Calculated properties

Calculations on the (110) surface of Mg5La2Y (I4/mmm) (12.9 Å film) with hybrid DFT (HSE06) (remark: doubtful: it includes the strain energy of another functional's geometry) yield a surface energy of 0.86 J/m2.
Calculations on MnReFe4Al6 (C2/m, no. 12) with DFT (PBEsol) yield an energy of formation of -0.25 eV/atom.
With DFT (r2SCAN), we obtain for Ta5BGe3 (P6_3/mcm, no. 193) a lattice constant a of 7.682 Å and a lattice constant c of 5.334 Å.
With HLE16, we obtain for Cd2HgZnS4 (Pm, no. 6) a mean electronic relative permittivity of 4.809 and a long-wavelength refractive index (mean over directions) of 2.193.